First-principles data

GGA-PBE predicts that LaIn2Sn (P4/mmm, tetragonal) (+0.5% biaxial strain in the (110) plane) has an out-of-plane strain normal to (110) of -0.394 %.
vdW-DF2 predicts that HfWSi (P3m1) has an elastic tensor component C13 of 120.3 GPa, an elastic tensor component C33 of 225.1 GPa, an elastic tensor component C44 of 78.04 GPa, a VRH Poisson's ratio of 0.369, a vL (polycrystal) of 4.092 km/s and a transverse sound velocity vt of the polycrystalline aggregate of 1.867 km/s.